[r²SCAN] BaAuO2 (R-3m), (11-20) surface, 6.3 Å film: work function = 4.48 eV
[HSE06] (11-20)-oriented Al3GaP3As surface (P3m1), 5.8 Å film: surface energy = 0.87 J/m2
[r²SCAN] TlHf2C (P6_3/mmc): lattice constant a = 3.333 Å, lattice constant c = 14.76 Å; vs experimental value: a = 3.32, c = 14.63 Å (Cr2AlC type (H-phase))
[TM] (001)-oriented MgBaO2 surface (Pnma), 6.0 Å film: calculated band gap = 2.60 eV
[HSE06] (100)-oriented SnLa2Se5 surface (Pbam), 8.1 Å film (remark: doubtful: it includes the strain energy of another functional's geometry): surface energy = 0.27 J/m2
[r²SCAN] Mo2S2SeTe (Pm), sheet, 2 layers: mean electron mass = 0.57 m_e
[LDA] MgRh2Pt (P4/mmm), Ca substituting for Mg, 1 in 8 (remark: doubtful: it includes the strain energy of another functional's geometry): substitution energy = 0.56 eV
[HISS] (101)-oriented U2N2Te surface (I4/mmm), 11.0 Å film: net moment = 0.80 μB/atom
[r²SCAN] 15R-ZnS (R3m), (11-20) surface, 3.8 Å film: ionization energy = 6.40 eV; vs experimental value: ZnS (phase not stated): ionisation energy 7.5 eV (photothreshold)
[r²SCAN] Rb3OI (Pm-3m), Te incorporated on the I sublattice, 1 in 7: net spin moment of the cell = 1 μB, largest spin moment on one atom = 0.211 μB
[MVS] (110)-oriented Mn2NbHf surface (P4/mmm), 4.3 Å film (remark: doubtful): work function = 4.36 eV
[HSE06] AlW2Ge3 (Amm2) (remark: doubtful: it includes the strain energy of another functional's geometry): energy of mixing from WGe2 and WAl2 in the I4/mmm structure = -78.20 meV/atom